At the r²SCAN level, LaNiSi2 (Cmcm) shows an electron phonon coupling lambda of 0.41, a three lowest branches share of lambda of 17 %, a superconducting temperature of 0.46 K, a superconducting temperature anisotropic of 0.52 K, a superconducting temperature by McMillan's formula of 0.54 K and a superconducting temperature by Allen and Dynes formula of 0.55 K. At the r²SCAN level, gallosilicate bromide sodalite (Na₄Ga₃Si₃O₁₂Br) shows a rms displacement along one axis at 0 K (Na) of 0.068 Å, a rms displacement along one axis at 0 K (Ga) of 0.039 Å, a rms displacement along one axis at 0 K (Si) of 0.043 Å, a rms displacement along one axis at 0 K (O) of 0.061 Å and a rms displacement along one axis at 0 K (Br) of 0.058 Å. According to r²SCAN, MgZnSe2 (P-4m2) has a Frohlich coupling (hole) of 1.3 and a Frohlich coupling (electron) of 0.55. According to r²SCAN, orthorhombic CrBON (#26) (at 600 kelvin) has a median free path (heat carriers) of 7.9 nm, a median speed (heat carriers) of 4.2 km/s and a median lifetime (heat carriers) of 1.9 ps.